When Fe2CoNi in P4/mmm, #123 is calculated with revTPSS, the net spin moment is 2.00 μB/atom.

We ran r2SCAN on LaMnGa2 in P4/mmm, #123 (biaxially strained by +2.4% in the (001) plane, cell otherwise fixed) and found that its net spin moment is 0.90 μB/atom.